Simulation summary

Formula, Symmetry, Case, Theory, Result
ordered Hf₀.₇₅Ti₀.₂₅S₁.₂₅Se₀.₇₅, -, two-dimensional structure, GGA-PBEsol, cell length a 7.169 Å; cell parameter along the b axis 7.170 Å; thickness t measured between outermost atomic centres 3.084 Å
InAgSe₂, R-3m, "As_Ag defect, sublattice concentration 1/13", r²SCAN, "cell length a 3.978 Å; c lattice constant 19.79 Å; doped-site bond distance d_avg, averaged over the 6 nearest neighbours 2.742 Å; volume change per atom 0.154 %"